DFT results

We ran optB88-vdW on Cd2ZnSeTe2 in I-4m2 and found that its single-crystal elastic constant C13 is 35.26 GPa, its single-crystal elastic constant C33 is 55.25 GPa, its single-crystal elastic constant C44 is 19.86 GPa, its VRH Poisson's ratio is 0.340, its polycrystalline P-wave velocity is 3.377 km/s and its shear sound speed (polycrystalline) is 1.663 km/s.
We ran DFT (PBEsol) on CePdSb in P6_3/mmc and found that its single-crystal elastic constant C13 is 58.16 GPa, its single-crystal elastic constant C33 is 81.17 GPa, its single-crystal elastic constant C44 is 38.37 GPa, its highest spin moment of any atom is 0.867 μ_B, its VRH Poisson's ratio is 0.330 and its polycrystalline P-wave velocity is 3.837 km/s. Experimentally, CePdSb (phase not stated) has an ordered moment of 0.9 μB (for Ce, low temperature).
When MgTiCuIn in P4mm is calculated with DFT (PBEsol), the single-crystal elastic constant C13 is 63.55 GPa, the single-crystal elastic constant C33 is 113.5 GPa, the single-crystal elastic constant C44 is 54.29 GPa, the VRH Poisson's ratio is 0.280, the polycrystalline P-wave velocity is 4.795 km/s and the shear sound speed (polycrystalline) is 2.650 km/s.
We ran DFT (PBEsol) on MoRuAl in I4mm and found that its single-crystal elastic constant C13 is 189.1 GPa, its single-crystal elastic constant C33 is 293.9 GPa, its single-crystal elastic constant C44 is 164.2 GPa, its VRH Poisson's ratio is 0.272, its polycrystalline P-wave velocity is 6.709 km/s and its shear sound speed (polycrystalline) is 3.754 km/s.